rutile SnO2 in P4_2/mnm, rhenium at the tin position, charge +2, spin 1/2, about D2h symmetry, nucleus: Sn with 6 O at 2.04 to 2.17 Å, 3.76 Å from the atom with the most spin, mean of 4 alike / HSE06 (remark: the isotropic part lacks core polarization) / a_iso(¹¹⁹Sn): -87.5 MHz / anisotropic ¹¹⁹Sn hyperfine coupling constant b (A∥ = a + 2b): -5.08 MHz